DFT results

single Rh adatom on Rh(111) with the in-plane lattice compressed by 3% in both directions
functional: r2SCAN+rVV10
remark: not checked against measurements; the program warned about an electronic state; the slab's magnetism may be an artefact
surface migration energy by the hopping mechanism, easiest direction: 0.131 eV

O-vacancy defect in a-In-Ga-Zn-O of metal composition In:Ga:Zn = 3:1:2 (atomic), model 5 (168 atoms/cell)
functional: HSE06 + transition-state theory with r2SCAN prefactors
remark: a learned potential made the glass; not checked against measurements; the highest saddle's energy is only estimated
effective activation energy of defect diffusion, charge state +2, 100 to 400 °C: 1.01 eV
log D<sub>0</sub> (base 10, D<sub>0</sub> in cm²/s) from the Arrhenius relation D = D<sub>0</sub> exp(-E<sub>a</sub>/kT), q = +2, 100 to 400 °C: -1.6

gas-phase reaction Al(OiPr)3 + NH3 → Al(NH2)(OiPr)2 + iPrOH
functional: ωB97M-V//PBE0-D3(BJ)
remark: not checked against measurements; the saddle lies below the separated products; the reactants first form a complex; the barrier from the reactants' complex may be much higher
ΔH^‡ at 298 K for one step, referenced to isolated reactants: -32.9 kJ/mol
ΔG‡ (298 K, 1 bar), one step, relative to separated reactants: 13 kJ/mol
ΔG‡ (500 K, 1 bar), one step, relative to separated reactants: 43 kJ/mol
ΔG‡ (700 K, 1 bar), one step, relative to separated reactants: 73 kJ/mol

rock salt GaN with Zn on 8.33% of the cation sites and Ti on 8.33% of the cation sites, stress-free, one quasi-random Ga40Zn4Ti4N48 cell
functional: PBEsol
remark: the same calculation in r2SCAN+rVV10 missed its lab check
total energy difference with respect to the wurtzite phase: 689.1 meV per formula unit

[PdCl(H<sub>2</sub>O)<sub>3</sub>]⁺ + Cl⁻ ⇌ [PdCl<sub>2</sub>(H<sub>2</sub>O)<sub>2</sub>] + H<sub>2</sub>O in water
functional: PBE0-D3(BJ)/SMD//B3LYP-D4 with 12 explicit outer waters
remark: the same calculation in ωB97M-V/SMD missed its lab check; the method's mean absolute error on like measurements is 2.2 log units
log₁₀ K<sub>bind</sub> (25 °C): 4.2

amorphous oxide with a metal composition of In:Ga:Zn = 1:2:1, O atom (bonded to 3 In; to 4 In without the defect; 3.20 Å from the defect) at an O vacancy holding one H (charge +1; as H on metal; the missing O was bonded to 3 In and 1 Ga; nearest metals In at 1.9 Å, In at 2.5 Å, In at 2.6 Å, Ga at 2.7 Å and Zn at 3.0 Å)
functional: LAK on r2SCAN geometries
remark: such values missed their lab check; a learned potential made the glass; includes a lasting rearrangement of the glass
¹⁷O QCC (C_Q): 2.82 MHz

Si–O bond cleavage in Si(OSiH<sub>3</sub>)F<sub>2</sub>-OSiH<sub>3</sub> (a cluster model of SiO<sub>2</sub>) by HF in aqueous solution, 1 M etchant, 3 more waters treated explicitly, associative channel
functional: DLPNO-CCSD(T)/CBS//B3LYP-D4 plus ωB97M-V/SMD solvation
remark: this method missed its lab check; in ωB97M-V/SMD it lies below a neighboring minimum, so is no barrier from that side
free energy of the hydrogen-transfer transition state TS2 with respect to the isolated reactants at 25 °C: 41.0 kJ/mol

adsorbed ruthenium cluster of 3 atoms on clean TaC(100), lowest-energy 2D structure, lying flat
functional: r2SCAN+rVV10
shortest Ru-Ru bond length in the cluster: 2.62 Å
nearest-neighbor distance to a surface C atom: 1.86 Å
cluster net charge from Bader analysis: -0.99 e
net Hirshfeld spin moment of the cluster: 0.0 μ_B
cluster–substrate binding energy excluding the relaxation of the detached cluster (positive = bound): 12.25 eV

amorphous Si3N4 with 4.3 NH2 and 4.3 NH per nm², dichlorobis(cyclopentadienyl)hafnium adsorbed, 1.16 nm² cell
functional: r2SCAN+rVV10
remark: one patch of a glass that a learned potential made; the reference surface relaxed to a lower form; the slab has a lower form
supercell dipole moment change due to adsorption, positive when the positive end points to the vacuum: -0.23 e Å
vibrational zero-point term in the adsorption energy: 0.03 eV
entropy of adsorption in the harmonic approximation at 250 °C and 1 bar: -190 J/(mol K)

H<sub>3</sub>O⁺-mediated hydrolysis of the Si–O bond of the SiO_xN_y model cluster Si(OSiH<sub>3</sub>)<sub>2</sub>(NH<sub>2</sub>)-OSiH<sub>3</sub> in water, 1 M etchant, 3 more waters treated explicitly, associative channel
functional: ωB97M-V/SMD//B3LYP-D4
remark: this method missed its lab check
relative electronic energy of intermediate 3 (adduct, separated reactants as zero): -60.9 kJ/mol
electronic energy ΔE of transition state 4 (Si–O bond rupture) referenced to the free reactants: -57.9 kJ/mol
relative electronic energy of the product complex (separated reactants set to zero): -60.2 kJ/mol

α-Al<sub>2</sub>O<sub>3</sub> [R-3c, No. 167], (C<sub>Al</sub>–C<sub>O</sub>) defect complex, charge state +3
functional: r2SCAN
net Bader charge of one oxygen atom located 2.9 Å from the centre of the defect: -1.67 e
net Bader charge of one aluminum atom located 3.0 Å from the centre of the defect: 2.50 e
net Bader charge of one oxygen atom located 3.1 Å from the centre of the defect: -1.67 e
net Bader charge of one aluminum atom located 3.1 Å from the centre of the defect: 2.49 e
net Bader charge of one oxygen atom located 3.5 Å from the centre of the defect: -1.68 e
net Bader charge of one aluminum atom located 3.5 Å from the centre of the defect: 2.51 e

single gas-phase pair of neutral Kr and Tc atoms, lowest state found, φ defined by V(r) = (Z_1Z_2e²/4πε_0r)φ(r)
functional: scalar-relativistic r2SCAN
remark: not checked against measurements
screening function Φ(R = 0.3 Å): 0.129
screening function Φ(R = 0.35 Å): 0.101
screening function Φ(R = 0.4 Å): 0.0809
screening function Φ(R = 0.45 Å): 0.0657
screening function Φ(R = 0.5 Å): 0.0521
screening function Φ(R = 0.6 Å): 0.0340